* Mn2FeSi3 [Cmmm]: PBEsol atomic volume 13.1 Å³ per atom
* GeSe2 [I-42d], +1.5% biaxial strain in the (110) plane: r2SCAN atomic volume 28.6 Å³ per atom